baddeleyite-type hafnium dioxide, Ca_Hf–W_Hf, charge +1, spin 1/2, about C1 symmetry, nucleus: Hf with 7 O at 2.04 to 2.23 Å, 2.22 Å from the atom with the most spin
functional: HSE
remark: this charge is never the stable one
Voronoi atomic spin population ρ: -0.011 electrons
local p-channel spin population (PAW-sphere projection): -0.001 electrons
d-orbital spin population in the atom's PAW sphere: -0.011 electrons

zinc-blende silicon carbide, Au_Si center, 3C polytype, charge -1, spin 1, about C3v symmetry, nucleus: Si with 4 C at 1.83 to 1.89 Å, 3.16 Å from the atom with the most spin, mean of 3 alike
functional: r²SCAN on HSE06 geometries
remark: the ground state is unsure
Voronoi atomic spin population ρ: 0.001 electrons

ordered Hf0.5Zr0.5O2 [Pc], La_Zr–N_O, polar orthorhombic phase, Hf and Zr in alternate (001) planes, charge +1, spin 1/2, on the O site with 2 Hf and 2 Zr at a mean 2.19 Å, about C1 symmetry, nucleus: La with 7 O at 2.26 to 2.73 Å and 1 N at 2.67 Å, part of the defect, 2.67 Å from the atom with the most spin
functional: HSE
Voronoi atomic spin population ρ: 0.003 electrons
d-orbital spin population in the atom's PAW sphere: 0.001 electrons
f component of the site's PAW-sphere spin magnetisation: 0.001 electrons